DFT results

Within rev-vdW-DF2, the CH$_3$CHCHC(CH$_3$)O* → CH$_3$CCHC(CH$_3$)O* + H* step on the (101) face of Al/Cu-terminated θ-CuAl$_2$ is found to have a C-H bond length in the transition state (breaking bond) of 1.86 angstrom, an imaginary frequency of the transition state (magnitude, rigid slab) of 837 cm^-1, a q$_{Bader}$(ads) at the TS of -1.72 e and a ZPE correction to E$_a$,fwd of -0.19 eV.
A surface C atom (bonded to 3 C, and to S of the adsorbate; 0.1 Å above the adsorbate-free surface's top heavy atom) beside reacted EtSH (split into C2H5S (on C) and H (on C)) on bare diamond(100), with symmetric dimers (2×1) (coverage 0.99 per nm²) was studied in r²SCAN on r²SCAN+rVV10 geometries (remark: other products may be lower), where its Q$_{Bader}$ of C (ground state) equals -0.07 e and its final-state partial charge on C from Bader analysis, including the charge of the core hole equals -0.94 e.
Within harmonic transition-state theory on optB88-vdW//rev-vdW-DF2, the reaction TiCpCl3* + SiI3* → TiCpCl2* + SiClI3* on Si/Ti-terminated Ti5Si3(0001) (remark: the same calculation in rev-vdW-DF2 missed its lab check on barriers; the program warned about an electronic state; the path may rise further; a much lower path may exist; only an estimate, as no saddle converged; further bonds break past the saddle) is found to have a log10 of the forward rate coefficient in s⁻¹ per surface site at 200 °C, for unit coverages of the reactants of -5.6, a log10 of the forward rate coefficient in s⁻¹ per surface site at 300 °C, for unit coverages of the reactants of -2.4 and a log10 of the forward rate coefficient in s⁻¹ per surface site at 400 °C, for unit coverages of the reactants of -0.2.
A lithium interstitial (Li$_{\mathrm{i}}$) in tetragonal Al$_2$SbAs (#115) (alloy with ordered site occupancies, growth conditions best suited to forming the defect, μ_Li − μ_Li(elemental) = -0.85 eV) was studied in r²SCAN+rVV10 with HSE06 band edges + a hydrogenic model with r²SCAN's band mass (remark: a lower state may be missing; not checked against measurements), where its formation energy at the VBM for charge state 0 equals 0.86 eV.
Within LAK with a full core hole on r²SCAN geometries, an O atom (neighbours Zn at 1.90 Å (which has 3 O), In at 2.11 Å (5 O), In at 2.14 Å (6 O), In at 2.46 Å (6 O); 2.28 Å from the defect) at an O vacancy (charge +2; the missing O was bonded to 2 In and 1 Zn; nearest metals In at 2.3 Å, Zn at 2.4 Å, In at 2.6 Å, Zn at 2.9 Å and In at 3.1 Å) in In-Ga-Zn oxide (amorphous, 4:1:1 metal atomic ratio) (remark: such values missed their lab check; a learned potential made the glass) is found to have an O K-edge XANES onset shift (same atom, with defect minus without) of 0.02 eV and a centre-of-gravity shift of the O K-edge absorption spectrum with respect to the same atom in the defect-free cell of -0.31 eV.
Within r²SCAN, interstitial Al at the Σ5 (310)[001] symmetric tilt grain boundary in rock-salt TiN (most stable interstitial site, one solute atom per 0.57 nm²) (remark: not checked against measurements) is found to have an E$_{segr}$ vs interstitial solute in bulk TiN (<0 = bound) of -6.62 eV.
A Cl atom (in Cl4W; bonded to W, and to Mo of the surface) of reacted WCl5 (split into Cl4W (on Mo and O) and Cl (on Mo)) on Mo(110) with half a monolayer of O adsorbed at three-fold hollows in a (2×1) pattern (adsorbate coverage of 0.89 per nm²) was studied in r²SCAN ΔSCF on r²SCAN+rVV10 geometries (remark: not checked against measurements; other products may be lower), where its Cl 2p3/2 binding energy shift relative to Cl bonded to H in gas-phase HCl (work function of the adsorbate-free surface added) equals -3.47 eV, its Cl 2p3/2 BE shift, initial-state part (adsorbate-free surface WF added, reference: Cl bonded to H in gas-phase HCl) equals 0.74 eV and its Cl 2p3/2 BE shift due to final-state effects, referenced to Cl bound to H in HCl vapor (WF of the adsorbate-free surface added to the BE) equals -4.21 eV.
Within HSE06-D3(BJ)//r²SCAN+rVV10, the etch step (*Ge)3GeCl + HCl(g) → (*Ge)2GeCl2 + *GeH (HCl breaking the Ge-Ge back bond) on Ge(111), with one H on each top Ge atom (1.25 nm² cell) (remark: its k-points omit Γ, so the gap may be too wide) is found to have a calculated thin-slab bandgap (before the etch step, surface states included) of 1.82 eV, a highest occupied orbital energy of the initial slab on the absolute vacuum scale of -5.17 eV, an E$_{LUMO}$ − E$_{vac}$ of the slab before reaction of -3.35 eV, a calculated transition-state bandgap of the thin slab with surface states of 1.50 eV and a calculated thin-slab band gap including surface states with the products adsorbed of 1.87 eV.